At the B3LYP level, sodalite-type Ca4Al6WO16 [I-43m, No. 217] shows a calculated bandgap energy of 5.80 eV.

According to r2SCANh, tetragonal SnO has a calculated bandgap energy of 0.78 eV. As measured, it has a band gap of 0.7 eV (indirect, approximate).

According to B3LYP, perovskite KZnF3 [Pm-3m] has a calculated bandgap energy of 6.37 eV.

According to hybrid DFT (HSE06), orthorhombic Os2Si3 [Pbcn, No. 60] has a calculated bandgap energy of 1.47 eV. As measured, it has a band gap of 2.3 eV (orthorhombic).

According to r2SCAN0, rhombohedral NaLuS2 [R-3m, No. 166] (on the r2SCAN structure) has a calculated bandgap energy of 4.23 eV.

According to HSE06+D3, natisite-type Li2TiGeO5 has a calculated bandgap energy of 5.68 eV.

At the PBE0 level, sulvanite Cu3NbS4 shows a calculated bandgap energy of 3.40 eV.

At the DD-r2SCANH level, tetragonal Zn3As2 [P42/nmc, No. 137] (on the r2SCAN structure) (remark: without spin–orbit coupling, which may invert its bands) shows a calculated bandgap energy of 0.55 eV. When Zn3As2 (tetragonal) is measured, the band gap is 0.93 eV (300 K).

According to PBE0, CrVO4-type InVO4 has a calculated bandgap energy of 5.60 eV.

According to revPBE, rutile NiF2 [P42/mnm] has a calculated bandgap energy of 1.40 eV. Measurements on NiF2 (P42/mnm) find a band gap of 9.0 eV.

At the B3LYP level, α-K2Hg3Sn2S8 (on the r2SCAN+rVV10 structure) shows a calculated bandgap energy of 2.44 eV. In the lab, K2Hg3Sn2S8 (Aea2) shows a band gap of 2.39 eV (α, orthorhombic).

At the HISS level, cubic BSb [F-43m, No. 216] (on the r2SCAN structure) shows a calculated bandgap energy of 1.45 eV.